{"compound": "silver copper sulfide (Ag4CuS2)", "space_group": "R-3m", "method": "LDA", "remark": "doubtful: it includes the strain energy of another functional's geometry", "ΔHf [eV atom⁻¹]": 0.00}
{"compound": "lanthanum palladium silver antimonide (La2Pd4AgSb3)", "space_group": "C222", "system": "arsenic replacing antimony (5-fold site), 1 in 9", "method": "r²SCAN+SOC", "N(E) within ~0.4 eV of EF [states/eV per atom]": 0.394}
{"compound": "Sc-Rh-Cu compound Sc3Rh4Cu", "space_group": "R-3m", "system": "(10-10) slab, 5.1 Å film", "method": "r2SCAN", "N(E) within ~0.2 eV of EF [states/eV per atom]": 0.468}
{"compound": "lead titanium niobium oxide (Pb2TiNbO6)", "space_group": "P4/mmm", "system": "bismuth replacing lead, 1 in 8", "method": "PBEsol", "substitution energy [eV]": 1.65}
{"compound": "V2MnBaK2O8", "space_group": "P-3m1", "system": "neutral vanadium vacancy, 28-atom cell, from the pure elements", "method": "r²SCAN+rVV10", "formation enthalpy [eV]": 9.82}
{"compound": "AlGaBAs3(010) surface", "space_group": "Cm", "system": "3.8 Å film", "method": "sX-LDA", "calculated VBM–CBM gap [eV]": 2.11}
{"compound": "hafnium tantalum tin sulfide (HfTaSnS6)", "space_group": "P3m1", "system": "neutral sulfur vacancy (site 1 of 6), 36-atom cell", "method": "r²SCAN+D3(BJ)", "average outward displacement of the defect's nearest neighbors [angstrom]": 0.000, "largest displacement magnitude among host-lattice atoms [angstrom]": 0.024}
{"compound": "Pt-Ti-Ni-Al compound Pt3TiNi2Al9", "space_group": "R3", "method": "LDA", "ΔHf [eV atom⁻¹]": -0.62}
{"compound": "Pb4Ca2Se3S3", "space_group": "Pmmm", "method": "HSE06", "median energy of optical transitions [eV]": 4.380}
{"compound": "Nb3In", "space_group": "Pm-3n", "method": "MS2", "N(E) within ~0.4 eV of EF [states/eV per atom]": 1.287}
{"compound": "Pt7Ga2Sn", "space_group": "I4/mmm", "method": "PBEsol", "B0 [GPa]": 207}
{"compound": "rubidium silver telluride (RbAg3Te2)", "space_group": "P-3m1", "system": "neutral silver vacancy, 36-atom cell", "method": "r²SCAN+rVV10", "total spin moment ms of the cell [μB]": 1, "maximum spin magnetic moment on a single atom [μB]": 0.273}
{"compound": "cobalt palladium germanide (CoPd2Ge8)", "space_group": "P-1", "method": "HSE06", "N(E) within ~0.4 eV of EF [states/eV per atom]": 0.302}
{"compound": "strontium arsenide (Sr5As3)", "space_group": "P63/mcm", "method": "r2SCAN", "N(E) within ~0.4 eV of EF [states/eV per atom]": 0.246}
{"compound": "Hf3ZrS7Se", "space_group": "Pm", "system": "Nb substituting for Hf (site 2 of 3), 1 in 6", "method": "HSE06+D3(BJ)", "remark": "doubtful", "calculated largest energy gap near the Fermi level [eV]": 0.386, "total spin moment ms of the cell [μB]": 1, "maximum spin magnetic moment on a single atom [μB]": 0.615}
{"compound": "LuPdSn", "space_group": "P31m", "system": "neutral Sn vacancy, 27-atom cell", "method": "r2SCAN", "average outward displacement of the defect's nearest neighbors [angstrom]": 0.060, "largest displacement magnitude among host-lattice atoms [angstrom]": 0.108}
{"compound": "AuSnAs", "space_group": "P3m1", "system": "(11-20) surface, 5.9 Å film", "method": "optB88-vdW", "calculated VBM–CBM gap [eV]": 0.00}
{"compound": "Hf-Fe-Ga compound Hf4FeGa", "space_group": "P4/mcc", "method": "r2SCAN", "lattice parameter a [angstrom]": 6.430, "lattice constant c [angstrom]": 5.551, "density ρ [g/cm3]": 12.15, "mean nearest-neighbour (NN) spacing [angstrom]": 2.656, "shortest interatomic distance [angstrom]": 2.632}
{"compound": "Hf-Ta compound HfTa", "space_group": "Pm-3m", "method": "r2SCAN", "B0 [GPa]": 144}
{"compound": "Mn-Al compound MnAl6", "space_group": "Cmcm", "system": "lithium replacing aluminum (site 1 of 3), 1 in 24", "method": "HSE06", "substitution energy [eV]": 0.56}
{"compound": "zinc telluride (ZnTe)", "space_group": "F-43m", "system": "nickel replacing zinc, 1 in 27", "method": "PBEsol", "total spin moment ms of the cell [μB]": 2, "maximum spin magnetic moment on a single atom [μB]": 0.931}
{"compound": "Fe-Co-Pd compound Fe2CoPd", "space_group": "P4/mmm", "method": "SevenNet-l3i5 (machine-learned potential)", "G_Hill [GPa]": 52.98, "Hill Young's modulus EH [GPa]": 139.9, "second-order elastic constant C11 [GPa]": 179.5, "second-order elastic constant C12 [GPa]": 67.67, "second-order elastic constant C13 [GPa]": 137.4, "second-order elastic constant C33 [GPa]": 212.7}
{"compound": "NiBiSe", "space_group": "P213", "system": "(001) surface, 12.3 Å film", "method": "r²SCAN+rVV10", "electron work function [eV]": 4.48}
{"compound": "Fe3Co2Ni7", "space_group": "C2", "system": "(001) surface, 18.1 Å film", "method": "MEAM (force field)", "specific surface energy [J/m²]": 1.92}